Computed values

Q: What does HSE06+D3(BJ) give for substitutional W on the Hf site near the interface of amorphous HfO2 on monolayer WSe2 (d = 3.4 Å from interface 1 into a-HfO2, local coordination 6 × O) (remark: one site in one model; this method missed its lab check)?
A: The isotropic W-183 hyperfine coupling of the atom with the most spin (charge state 0) is -22.7 MHz.